orthorhombic intermetallic Sc3Mg2Hf2 in Cmmm by r2SCAN meta-GGA => orbital-resolved DOS at E_F for Sc 3d (eV⁻¹ per Sc atom) 0.80, orbital-resolved DOS at E_F for Hf 5d (eV⁻¹ per Hf atom) 0.62
cubic intermetallic ZrRhZnIn in F-43m by r2SCAN meta-GGA => orbital-resolved DOS at E_F for Zr 4d (eV⁻¹ per Zr atom) 0.73, orbital-resolved DOS at E_F for Rh 4d (eV⁻¹ per Rh atom) 0.42, orbital-resolved DOS at E_F for Zn 3d (eV⁻¹ per Zn atom) 0.016, orbital-resolved DOS at E_F for In 5s (eV⁻¹ per In atom) 0.008, orbital-resolved DOS at E_F for In 5p (eV⁻¹ per In atom) 0.23
orthorhombic zirconium boride (Zr3B4) in Immm by r2SCAN meta-GGA => orbital-resolved DOS at E_F for Zr 4d (eV⁻¹ per Zr atom) 0.73, orbital-resolved DOS at E_F for B 2p (eV⁻¹ per B atom) 0.12
NiAu5In4 in C2/m by r2SCAN meta-GGA => orbital-resolved DOS at E_F for Ni 3d (eV⁻¹ per Ni atom) 0.57, orbital-resolved DOS at E_F for Au 5d (eV⁻¹ per Au atom) 0.090, orbital-resolved DOS at E_F for In 5s (eV⁻¹ per In atom) 0.098, orbital-resolved DOS at E_F for In 5p (eV⁻¹ per In atom) 0.44
orthorhombic intermetallic Mg3CuSn in Pmma by r2SCAN meta-GGA => orbital-resolved DOS at E_F for Cu 3d (eV⁻¹ per Cu atom) 0.050, orbital-resolved DOS at E_F for Sn 5s (eV⁻¹ per Sn atom) 0.067, orbital-resolved DOS at E_F for Sn 5p (eV⁻¹ per Sn atom) 0.42
tetragonal strontium manganese iridium arsenide (SrMnIrAs2) in I-4m2 by r2SCAN meta-GGA => orbital-resolved DOS at E_F for Sr 4d (eV⁻¹ per Sr atom) 0.19, orbital-resolved DOS at E_F for Mn 3d (eV⁻¹ per Mn atom) 0.39, orbital-resolved DOS at E_F for Ir 5d (eV⁻¹ per Ir atom) 0.72, orbital-resolved DOS at E_F for As 4s (eV⁻¹ per As atom) 0.029, orbital-resolved DOS at E_F for As 4p (eV⁻¹ per As atom) 0.34
monoclinic sodium cerium nitride (NaCe4N5) in C2/m by r2SCAN meta-GGA => orbital-resolved DOS at E_F for Ce 5d (eV⁻¹ per Ce atom) 0.21, orbital-resolved DOS at E_F for Ce 4f (eV⁻¹ per Ce atom) 2.05, orbital-resolved DOS at E_F for N 2p (eV⁻¹ per N atom) 0.027
orthorhombic intermetallic ScTi2Sn in Cmcm by r2SCAN meta-GGA => orbital-resolved DOS at E_F for Sc 3d (eV⁻¹ per Sc atom) 1.21, orbital-resolved DOS at E_F for Ti 3d (eV⁻¹ per Ti atom) 0.52, orbital-resolved DOS at E_F for Sn 5s (eV⁻¹ per Sn atom) 0.004, orbital-resolved DOS at E_F for Sn 5p (eV⁻¹ per Sn atom) 0.085
tetragonal radium yttrium chromium oxide (Ra2YCr3O8) in P4/mmm by r2SCAN+U => orbital-resolved DOS at E_F for Ra 6d (eV⁻¹ per Ra atom) 0.032, orbital-resolved DOS at E_F for Y 4d (eV⁻¹ per Y atom) 0.051, orbital-resolved DOS at E_F for Cr 3d (eV⁻¹ per Cr atom) 0.28, orbital-resolved DOS at E_F for O 2p (eV⁻¹ per O atom) 0.084
rhombohedral intermetallic SrMg16Al12 in R3m by r2SCAN meta-GGA => orbital-resolved DOS at E_F for Sr 4d (eV⁻¹ per Sr atom) 0.55, orbital-resolved DOS at E_F for Al 3p (eV⁻¹ per Al atom) 0.29
cubic intermetallic ScZrAl4 in F-43m by r2SCAN meta-GGA => orbital-resolved DOS at E_F for Sc 3d (eV⁻¹ per Sc atom) 0.49, orbital-resolved DOS at E_F for Zr 4d (eV⁻¹ per Zr atom) 1.00, orbital-resolved DOS at E_F for Al 3p (eV⁻¹ per Al atom) 0.056
orthorhombic intermetallic MoIrPt in Imm2 by r2SCAN meta-GGA => orbital-resolved DOS at E_F for Mo 4d (eV⁻¹ per Mo atom) 0.73, orbital-resolved DOS at E_F for Ir 5d (eV⁻¹ per Ir atom) 0.54, orbital-resolved DOS at E_F for Pt 5d (eV⁻¹ per Pt atom) 0.36
monoclinic intermetallic Ti4V3Mo4 in C2/m by r2SCAN meta-GGA => orbital-resolved DOS at E_F for Ti 3d (eV⁻¹ per Ti atom) 0.89, orbital-resolved DOS at E_F for V 3d (eV⁻¹ per V atom) 0.97, orbital-resolved DOS at E_F for Mo 4d (eV⁻¹ per Mo atom) 0.53
MgInGa in Amm2 by r2SCAN meta-GGA => orbital-resolved DOS at E_F for In 5s (eV⁻¹ per In atom) 0.11, orbital-resolved DOS at E_F for In 5p (eV⁻¹ per In atom) 0.34, orbital-resolved DOS at E_F for Ga 4s (eV⁻¹ per Ga atom) 0.13, orbital-resolved DOS at E_F for Ga 4p (eV⁻¹ per Ga atom) 0.36
rhombohedral intermetallic SrRhPt2Ga4 in R-3m by r2SCAN meta-GGA => orbital-resolved DOS at E_F for Sr 4d (eV⁻¹ per Sr atom) 0.38, orbital-resolved DOS at E_F for Rh 4d (eV⁻¹ per Rh atom) 0.72, orbital-resolved DOS at E_F for Pt 5d (eV⁻¹ per Pt atom) 0.38, orbital-resolved DOS at E_F for Ga 4s (eV⁻¹ per Ga atom) 0.081, orbital-resolved DOS at E_F for Ga 4p (eV⁻¹ per Ga atom) 0.34
tetragonal scandium cobalt iridium silicide (Sc2CoIr3Si4) in P-4m2 by r2SCAN meta-GGA => orbital-resolved DOS at E_F for Sc 3d (eV⁻¹ per Sc atom) 0.91, orbital-resolved DOS at E_F for Co 3d (eV⁻¹ per Co atom) 0.66, orbital-resolved DOS at E_F for Ir 5d (eV⁻¹ per Ir atom) 0.42, orbital-resolved DOS at E_F for Si 3p (eV⁻¹ per Si atom) 0.35